| Formula | Symmetry | System | Theory | Result |
|---|---|---|---|---|
| Pd5Cu4 | #139 | neutral O_i defect, Cu-rich limit, 27-atom supercell | MACE-MPA-0 (machine-learned potential) | formation energy 0.5 eV |
| ilmenite-type zinc metasilicate | #148 | Se_Zn defect, 1/8 substitution | r2SCAN | substitution energy 6.3 eV |
| HgZnSSe | #6 | (010) slab, 10.1 Å thick film | vdW-DF2 | calculated band gap 1.0 eV |
| VMo4Si10 | #139 | As_Si defect (site 1 of 5), 5% As substitution | MS-PBEl | density of states within about 0.4 eV of the Fermi level 0.171 states/eV per atom |